- 15R-silicon carbide, Se_{Si} defect (site 3 of 5), 1 in 35: r²SCAN a-axis lattice constant 3.096 angstrom, lattice constant c 37.81 angstrom, mean dopant-site bond length (CN = 4) 2.109 angstrom, ΔV/V (per-atom volumes) 1.276 %
- SrAu2AgAl2, (11-20) film, about 9 Å thick: PBEsol a-axis lattice constant 7.366 angstrom, cell length b 7.637 angstrom, ⟨d_NN⟩ 2.703 angstrom, distance between the outermost atomic planes 6.702 angstrom
- chalcopyrite CdGeAs2 (I-42d), Gd substituting for Cd, 1 in 8: PBEsol a-axis lattice constant 6.026 angstrom, lattice constant c 11.29 angstrom, mean dopant-site bond length (CN = 4) 2.779 angstrom, ΔV/V (per-atom volumes) 2.163 %
- rhombohedral graphite (carbon), P_{C} defect, 1 in 64: r2SCAN+rVV10 a-axis lattice constant 2.467 angstrom, lattice constant c 10.31 angstrom, mean dopant-site bond length (CN = 3) 1.691 angstrom, ΔV/V (per-atom volumes) 4.367 %
- RaAs2O6 (P-31m): HSE06 a-axis lattice constant 4.897 angstrom, lattice constant c 6.036 angstrom
- cubic barium stannate: PBEsol a-axis lattice constant 4.122 angstrom; vs measured: a = 4.117 Å (cubic)
- ilmenite-type magnesium titanate, Si_{Mg} defect, 1 in 8: r²SCAN a-axis lattice constant 5.030 angstrom, lattice constant c 13.74 angstrom, mean dopant-site bond length (CN = 6) 1.838 angstrom, ΔV/V (per-atom volumes) -1.895 %
- BaPd6Ge4 (No. 187), Ga_{Ge} defect (9-fold site), 1 in 12: r²SCAN a-axis lattice constant 7.290 angstrom, lattice constant c 4.132 angstrom, mean dopant-site bond length (CN = 9) 2.611 angstrom, ΔV/V (per-atom volumes) -0.158 %
- Sr3AuSn3 (No. 2): r²SCAN a-axis lattice constant 4.917 angstrom, cell length b 6.394 angstrom, lattice constant c 15.23 angstrom
- WMoSe3Te (No. 187): r2SCAN+rVV10 a-axis lattice constant 3.356 angstrom, lattice constant c 26.84 angstrom
- Ga2Al2PAs3 (No. 8), Ge_{As} defect (site 4 of 4), 1 in 12: r²SCAN a-axis lattice constant 11.23 angstrom, cell length b 7.956 angstrom, lattice constant c 9.751 angstrom, mean dopant-site bond length (CN = 4) 2.438 angstrom, ΔV/V (per-atom volumes) 0.280 %
- Rh3Ga5 (No. 2), Hg_{Ga} defect (site 2 of 5), 1 in 20: r²SCAN a-axis lattice constant 5.021 angstrom, cell length b 6.644 angstrom, lattice constant c 7.926 angstrom, mean dopant-site bond length (CN = 7) 2.713 angstrom, ΔV/V (per-atom volumes) 1.693 %